First-principles data

interstitial H in amorphous In-Ga-Zn oxide (In:Ga:Zn = 4:1:1), charge +1, as a hydroxyl whose O is bonded to In at 2.09 Å, In at 2.19 Å, with the next O 1.97 Å from H | r²SCAN (remark: a learned potential made the glass; this method's wavenumbers just missed their lab check) | calculated harmonic O-H stretch frequency 3512 cm^-1 | O–H bond distance 0.976 angstrom | Bader charge on H 0.60 e
interstitial H in amorphous In2O3 (in cells of 150 atoms), q = +1, H attached to an O that binds In at 2.15 Å and 2.21 Å, with the second-nearest O 2.17 Å from H | r²SCAN (remark: a learned potential made the glass; this method's wavenumbers just missed their lab check) | calculated harmonic O-H stretch frequency 3695 cm^-1 | O–H bond distance 0.968 angstrom | Bader charge on H 0.58 e